{"compound": "Ca2Co2BSi", "space_group": "Immm", "method": "DFT-r2SCAN", "near-Fermi-level density of states (DOS, window half-width ≈ 0.2 eV) [states/eV per atom]": 0.473}
{"compound": "CoPSe", "space_group": "Pmn21", "method": "DFT (LDA)", "near-Fermi-level density of states (DOS, window half-width ≈ 0.2 eV) [states/eV per atom]": 0.096}
{"compound": "full-Heusler NbNi2Sn", "method": "DFT-PBEsol", "near-Fermi-level density of states (DOS, window half-width ≈ 0.2 eV) [states/eV per atom]": 0.590, "avg. Fermi velocity vF [10⁵ m/s]": 3.936}
{"compound": "Hf3SSeTe4", "space_group": "P3m1", "method": "LDA (VWN)", "near-Fermi-level density of states (DOS, window half-width ≈ 0.2 eV) [states/eV per atom]": 0.224}